Calculated properties

Task: estimate the r2SCAN result for CaFeAl4 (No. 51).
Answer: minimum spin-wave velocity 19 km/s

Task: estimate the r2SCAN+U result for BaMn2O(PO4)2 (C2).
Answer: Curie transition temperature 4.4 K

Task: estimate the r2SCAN with HSE06 band edges result for Cl on O's site in ferroelectric LiNbO3 (R3c) (in the growth that favours it most) (remark: further charges may be stable).
Answer: energy of formation for net charge +1 with the electron chemical potential at the VBM -2.19 eV and energy of formation for net charge 0 with the electron chemical potential at the VBM 2.22 eV

Q: What does r2SCAN with HSE06 band edges give for calcium incorporated on the lanthanum sublattice (CaLa) in double perovskite La2MgPtO6 (defect formation energy minimized over growth conditions) (remark: further charges may be stable)?
A: The energy of formation for net charge 0 with the electron chemical potential at the VBM is 0.91 eV and the energy of formation for net charge -1 with the electron chemical potential at the VBM is 1.53 eV.

Task: estimate the HSE06 result for Cu3Sn3S8 (No. 166).
Answer: calculated energy gap 0.8 eV

Q: What does r2SCAN give for 197Au Mössbauer spectroscopy of Ir2AuZn4 (No. 65)?
A: The quadrupole splitting (QS) at the Au site is 3.63 mm/s, the zz component of the Au electric-field-gradient tensor in its principal axis system is 34.2 ×10²¹ V/m² and the asymmetry parameter η of the Au EFG tensor is 0.06.

Q: What does r2SCAN give for the interface between W3Mo and a-SiO2 (remark: a learned potential made the glass)?
A: The rigid work of separation is 1.773 J/m2.

Q: What does HSE06 give for antimony incorporated on the tin sublattice (SbSn) in Cu2ZnSnSeS3 (No. 1)?
A: The charge-state transition level (+/0) referenced to the VBM is 0.61 eV, the donor ionization energy (+/0) is 0.55 eV, the acceptor ionization energy (0/-) is 0.99 eV and the charge-state transition level (0/-) under the CBM is 0.17 eV.

Q: What does r2SCAN with HSE06 band edges give for a hydrogen interstitial (H_i) in Ba2Si3O8 (No. 4) (defect formation energy minimized over growth conditions)?
A: The midgap formation energy is 0.85 eV.

Task: estimate the r2SCAN with HSE06 band edges result for Mo on V's site in zircon-type ScVO4 (I41/amd) (in the growth that favours it most) (remark: further charges may be stable).
Answer: energy of formation for net charge +1 with the electron chemical potential at the VBM -2.61 eV and energy of formation for net charge 0 with the electron chemical potential at the VBM 1.00 eV

Task: estimate the r2SCAN+SOC result for NaGdHgF6 (No. 143).
Answer: MAE density 0.17 MJ/m³ and anisotropy energy E_ani 0.12 meV per magnetic atom

Task: estimate the HSE06 result for hole transport in SrGa2O4 (No. 14) (remark: The holes are so heavy that they may hop rather than move in bands, which the calculation assumes).
Answer: maximum S²σ/τ at 600 K 5.5 ×10¹⁰ W/(m K² s) and maximum S²σ/τ at 900 K 5.8 ×10¹⁰ W/(m K² s)

Q: What does r2SCAN give for HfPtCu (No. 107)?
A: The zz component of the Hf electric-field-gradient tensor in its principal axis system is -0.85 ×10²¹ V/m², the magnitude of e²qQ/h at the Hf site is 68.9 MHz, the highest Hf NQR frequency is 14.8 MHz, the zz component of the Pt electric-field-gradient tensor in its principal axis system is -19.6 ×10²¹ V/m² and the asymmetry parameter η of the Pt EFG tensor is 0.00.

Q: What does r2SCAN give for Ca2Cu3AuGe4 (No. 115)?
A: The zz component of the Au electric-field-gradient tensor in its principal axis system is -3.14 ×10²¹ V/m² and the asymmetry parameter η of the Au EFG tensor is 0.00.

Q: What does r2SCAN give for FeIr2 (No. 63)?
A: The asymmetry parameter η of the Fe EFG tensor is 0.30.

Q: What does r2SCAN give for V4AuAl3 (No. 71)?
A: The formation energy relative to the convex hull is 119 meV atom⁻¹.

Q: What does r2SCAN with HSE06 band edges give for a fluorine vacancy (VF) in tetragonal LaOF (defect formation energy minimized over growth conditions) (remark: further charges may be stable)?
A: The energy of formation for net charge 0 with the electron chemical potential at the VBM is 0.36 eV.

Q: What does r2SCAN+SOC give for MgNi9Sb2 (No. 123)?
A: The MAE density is -0.064 MJ/m³ and the anisotropy energy E_ani is -0.059 meV per magnetic atom.

Task: estimate the r2SCAN+rVV10 result for P-62m Pd2Ge(10-10) on P63mc ZnO(10-10) (remark: this method failed a lab check: work of separation).
Answer: work of separation 1.43 J/m2

Q: What does HSE06+SOC give for HgCd4Te5 (R3m)?
A: The undoped conductivity σ along lattice vector c divided by scattering time τ at 600 K is 0.0014 ×10¹⁸ per Ω m s and the undoped conductivity σ along lattice vector c divided by scattering time τ at 900 K is 0.027 ×10¹⁸ per Ω m s.

Task: estimate the r2SCAN+rVV10 result for BaAuSn2As (No. 63).
Answer: zz component of the Au electric-field-gradient tensor in its principal axis system 15.0 ×10²¹ V/m² and asymmetry parameter η of the Au EFG tensor 0.61

Q: What does r2SCAN give for CuGaSeS (No. 9)?
A: The m* (hole polaron) is 0.56 mₑ.

Q: What does GW (G0W0@r2SCAN) give for AgHg2GaS4 (No. 121)?
A: The calculated energy gap is 1.3 eV.

Task: estimate the r2SCAN+rVV10 result for 193Ir Mössbauer spectroscopy of Sr3Ir (No. 63).
Answer: quadrupole splitting (QS) at the Ir site -0.84 mm/s, zz component of the Ir electric-field-gradient tensor in its principal axis system -5.17 ×10²¹ V/m² and asymmetry parameter η of the Ir EFG tensor 0.58